AgCdInS3 (space group Cm), (112) surface | r2SCAN+rVV10 | surface energy: 0.58 J/m2
monoclinic HfY₅N₅(101) (space group C2/m) | r2SCAN meta-GGA | surface energy: 1.11 J/m2